[r2SCAN on HSE06 geometries] bixbyite In2O3 (space group Ia-3, #206), complex of an Al-for-In substitution and a N-for-O substitution (Al(In)–N(O)), charge 0, spin 1/2, on the In site with 6 O at a mean 2.18 Å, about C1 symmetry, nucleus: In with 5 O at 2.11 to 2.22 Å and 1 N at 2.47 Å, 2.47 Å from the atom with the most spin (remark: the isotropic part lacks core polarization): ¹¹⁵In isotropic hyperfine constant = -206 MHz, anisotropic ¹¹⁵In hyperfine interaction constant b (A∥ = a + 2b) = 16.1 MHz